Simulation summary

According to r2SCAN+rVV10, zinc selenide (ZnSe) in P6_3mc, no. 186 has an energy separation to the next conduction band at the CBM of 0.91 eV, a smallest energy separation to the next band among states near the valence band maximum of 0.00 eV, a minimum eigenvalue of the hole effective-mass tensor of 0.92 m₀, a maximum eigenvalue of the hole effective-mass tensor of 1.14 m₀, a magnitude of the exchange splitting of the valence band edge of 0.00 eV and a vertical energy spacing from the valence band edge to the next band below of 0.00 eV. In the lab, ZnSe (F-43m) shows a hole mass of 0.6 m_e (density-of-states).
According to r2SCAN+rVV10, brownmillerite Sr2In2O5 has an energy separation to the next conduction band at the CBM of 2.88 eV, a smallest energy separation to the next band among states near the valence band maximum of 0.72 eV, a minimum eigenvalue of the hole effective-mass tensor of 0.41 m₀, a magnitude of the exchange splitting of the valence band edge of 0.00 eV and a vertical energy spacing from the valence band edge to the next band below of 0.79 eV.
According to r2SCAN+rVV10, Cu2CdSiTeSe3 in Cm, no. 8 has an energy separation to the next conduction band at the CBM of 1.09 eV, a smallest energy separation to the next band among states near the valence band maximum of 0.00 eV, a minimum eigenvalue of the hole effective-mass tensor of 0.46 m₀, a maximum eigenvalue of the hole effective-mass tensor of 1.51 m₀, a magnitude of the exchange splitting of the valence band edge of 0.00 eV and a vertical energy spacing from the valence band edge to the next band below of 0.02 eV.
At the r2SCAN+rVV10 level, K2ZnF4 in I4/mmm shows an energy separation to the next conduction band at the CBM of 3.11 eV, a smallest energy separation to the next band among states near the valence band maximum of 0.24 eV, a minimum eigenvalue of the hole effective-mass tensor of 0.86 m₀, a magnitude of the exchange splitting of the valence band edge of 0.00 eV and a vertical energy spacing from the valence band edge to the next band below of 0.32 eV.
At the r2SCAN+rVV10 level, Nd3Au3Bi4 in I-43d, no. 220 shows an energy separation to the next conduction band at the CBM of 0.54 eV, a smallest energy separation to the next band among states near the valence band maximum of 0.00 eV, a minimum eigenvalue of the hole effective-mass tensor of 1.19 m₀, a maximum eigenvalue of the hole effective-mass tensor of 1.19 m₀, a magnitude of the exchange splitting of the valence band edge of 0.00 eV and a vertical energy spacing from the valence band edge to the next band below of 0.00 eV.
According to r2SCAN, Ba3Hf2O7 in I4/mmm has an energy separation to the next conduction band at the CBM of 0.19 eV, a smallest energy separation to the next band among states near the valence band maximum of 0.00 eV, a minimum eigenvalue of the hole effective-mass tensor of 1.48 m₀, a maximum eigenvalue of the hole effective-mass tensor of 4.80 m₀, a magnitude of the exchange splitting of the valence band edge of 0.00 eV and a vertical energy spacing from the valence band edge to the next band below of 0.25 eV.
According to r2SCAN+rVV10, orthorhombic beryllium silicon nitride in Pna2_1, no. 33 has an energy separation to the next conduction band at the CBM of 0.63 eV, a smallest energy separation to the next band among states near the valence band maximum of 0.00 eV, a minimum eigenvalue of the hole effective-mass tensor of 1.01 m₀, a maximum eigenvalue of the hole effective-mass tensor of 2.61 m₀, a magnitude of the exchange splitting of the valence band edge of 0.00 eV and a vertical energy spacing from the valence band edge to the next band below of 0.02 eV.
According to r2SCAN+rVV10, CsCd(NO3)Br2 in P6_3/mmc, no. 194 has an energy separation to the next conduction band at the CBM of 0.09 eV, a smallest energy separation to the next band among states near the valence band maximum of 0.00 eV, a minimum eigenvalue of the hole effective-mass tensor of 3.58 m₀, a maximum eigenvalue of the hole effective-mass tensor of 5.33 m₀, a magnitude of the exchange splitting of the valence band edge of 0.00 eV and a vertical energy spacing from the valence band edge to the next band below of 0.17 eV.
At the r2SCAN+rVV10 level, wurtzite-stannite Cu2HgSiS4 shows an energy separation to the next conduction band at the CBM of 0.61 eV, a smallest energy separation to the next band among states near the valence band maximum of 0.02 eV, a minimum eigenvalue of the hole effective-mass tensor of 0.59 m₀, a maximum eigenvalue of the hole effective-mass tensor of 2.22 m₀, a magnitude of the exchange splitting of the valence band edge of 0.00 eV and a vertical energy spacing from the valence band edge to the next band below of 0.09 eV.
At the r2SCAN level, cubic lead titanate shows an energy separation to the next conduction band at the CBM of 0.00 eV, a smallest energy separation to the next band among states near the valence band maximum of 1.01 eV, a minimum eigenvalue of the hole effective-mass tensor of 0.49 m₀, a maximum eigenvalue of the hole effective-mass tensor of 0.49 m₀, a magnitude of the exchange splitting of the valence band edge of 0.00 eV and a vertical energy spacing from the valence band edge to the next band below of 1.10 eV.
According to r2SCAN, ZnIn2SnO6 in R3, no. 146 has an energy separation to the next conduction band at the CBM of 4.22 eV, a smallest energy separation to the next band among states near the valence band maximum of 0.00 eV, a minimum eigenvalue of the hole effective-mass tensor of 3.84 m₀, a maximum eigenvalue of the hole effective-mass tensor of 4.55 m₀, a magnitude of the exchange splitting of the valence band edge of 0.00 eV and a vertical energy spacing from the valence band edge to the next band below of 0.13 eV.
According to r2SCAN+rVV10, cubic spinel cadmium indate has an energy separation to the next conduction band at the CBM of 4.29 eV, a smallest energy separation to the next band among states near the valence band maximum of 0.00 eV, a minimum eigenvalue of the hole effective-mass tensor of 5.27 m₀, a maximum eigenvalue of the hole effective-mass tensor of 5.27 m₀, a magnitude of the exchange splitting of the valence band edge of 0.00 eV and a vertical energy spacing from the valence band edge to the next band below of 0.00 eV.
According to r2SCAN+rVV10, RbHg(NO3)Cl2 in P6_3/mmc, no. 194 has an energy separation to the next conduction band at the CBM of 0.14 eV, a smallest energy separation to the next band among states near the valence band maximum of 0.00 eV, a minimum eigenvalue of the hole effective-mass tensor of 48.34 m₀, a magnitude of the exchange splitting of the valence band edge of 0.00 eV and a vertical energy spacing from the valence band edge to the next band below of 0.03 eV.
At the r2SCAN level, AgMg2AlS4 in Pmn2_1, no. 31 shows an energy separation to the next conduction band at the CBM of 1.21 eV, a smallest energy separation to the next band among states near the valence band maximum of 0.00 eV, a minimum eigenvalue of the hole effective-mass tensor of 0.91 m₀, a maximum eigenvalue of the hole effective-mass tensor of 6.12 m₀, a magnitude of the exchange splitting of the valence band edge of 0.00 eV and a vertical energy spacing from the valence band edge to the next band below of 0.00 eV.
According to r2SCAN, bismuth dioxide (BiO2) in C2/c, no. 15 has an energy separation to the next conduction band at the CBM of 1.84 eV, a smallest energy separation to the next band among states near the valence band maximum of 0.06 eV, a minimum eigenvalue of the hole effective-mass tensor of 1.68 m₀, a maximum eigenvalue of the hole effective-mass tensor of 5.32 m₀, a magnitude of the exchange splitting of the valence band edge of 0.00 eV and a vertical energy spacing from the valence band edge to the next band below of 0.51 eV.
According to r2SCAN+rVV10, Li2CdGeO4 in Pmn21 has an energy separation to the next conduction band at the CBM of 2.85 eV, a smallest energy separation to the next band among states near the valence band maximum of 0.00 eV, a minimum eigenvalue of the hole effective-mass tensor of 1.21 m₀, a maximum eigenvalue of the hole effective-mass tensor of 11.73 m₀, a magnitude of the exchange splitting of the valence band edge of 0.00 eV and a vertical energy spacing from the valence band edge to the next band below of 0.00 eV.
At the r2SCAN level, TbO(OH) in P21/m shows an energy separation to the next conduction band at the CBM of 0.62 eV, a smallest energy separation to the next band among states near the valence band maximum of 0.37 eV, a minimum eigenvalue of the hole effective-mass tensor of 1.02 m₀, a maximum eigenvalue of the hole effective-mass tensor of 10.52 m₀, a magnitude of the exchange splitting of the valence band edge of 0.00 eV and a vertical energy spacing from the valence band edge to the next band below of 0.47 eV.
At the r2SCAN+rVV10 level, silver hexafluorosilicate (Ag2SiF6) in P-3m1, no. 164 shows an energy separation to the next conduction band at the CBM of 3.85 eV, a smallest energy separation to the next band among states near the valence band maximum of 0.01 eV, a minimum eigenvalue of the hole effective-mass tensor of 4.15 m₀, a magnitude of the exchange splitting of the valence band edge of 0.00 eV and a vertical energy spacing from the valence band edge to the next band below of 0.09 eV.
At the r2SCAN+rVV10 level, CdAlSbTe in R3m, no. 160 shows an energy separation to the next conduction band at the CBM of 0.45 eV, a smallest energy separation to the next band among states near the valence band maximum of 0.00 eV, a minimum eigenvalue of the hole effective-mass tensor of 0.31 m₀, a maximum eigenvalue of the hole effective-mass tensor of 1.15 m₀, a magnitude of the exchange splitting of the valence band edge of 0.00 eV and a vertical energy spacing from the valence band edge to the next band below of 0.00 eV.
According to r2SCAN+rVV10, SnSi2O6 in C2/c, no. 15 has an energy separation to the next conduction band at the CBM of 2.24 eV, a smallest energy separation to the next band among states near the valence band maximum of 0.00 eV, a minimum eigenvalue of the hole effective-mass tensor of 1.81 m₀, a maximum eigenvalue of the hole effective-mass tensor of 19.49 m₀, a magnitude of the exchange splitting of the valence band edge of 0.00 eV and a vertical energy spacing from the valence band edge to the next band below of 0.14 eV.
According to r2SCAN+rVV10, zinc blende ZnS has an energy separation to the next conduction band at the CBM of 4.14 eV, a smallest energy separation to the next band among states near the valence band maximum of 0.00 eV, a minimum eigenvalue of the hole effective-mass tensor of 0.74 m₀, a maximum eigenvalue of the hole effective-mass tensor of 0.74 m₀, a magnitude of the exchange splitting of the valence band edge of 0.00 eV and a vertical energy spacing from the valence band edge to the next band below of 0.00 eV. In the lab, it shows a hole mass of 0.59 m_e (zincblende, 300 K).
At the r2SCAN+rVV10 level, CdAsO2Cl in P2_1/m, no. 11 shows an energy separation to the next conduction band at the CBM of 1.42 eV, a smallest energy separation to the next band among states near the valence band maximum of 1.03 eV, a minimum eigenvalue of the hole effective-mass tensor of 1.52 m₀, a maximum eigenvalue of the hole effective-mass tensor of 2.89 m₀, a magnitude of the exchange splitting of the valence band edge of 0.00 eV and a vertical energy spacing from the valence band edge to the next band below of 1.40 eV.
According to r2SCAN+rVV10, cubic SrSnO3 in Pm-3m has an energy separation to the next conduction band at the CBM of 3.51 eV, a smallest energy separation to the next band among states near the valence band maximum of 0.00 eV, a minimum eigenvalue of the hole effective-mass tensor of 1.85 m₀, a maximum eigenvalue of the hole effective-mass tensor of 1.85 m₀, a magnitude of the exchange splitting of the valence band edge of 0.00 eV and a vertical energy spacing from the valence band edge to the next band below of 0.00 eV.
At the r2SCAN+rVV10 level, Sc3RhO6 in R-3, no. 148 shows an energy separation to the next conduction band at the CBM of 0.32 eV, a smallest energy separation to the next band among states near the valence band maximum of 0.04 eV, a minimum eigenvalue of the hole effective-mass tensor of 3.25 m₀, a maximum eigenvalue of the hole effective-mass tensor of 4.51 m₀, a magnitude of the exchange splitting of the valence band edge of 0.00 eV and a vertical energy spacing from the valence band edge to the next band below of 0.09 eV.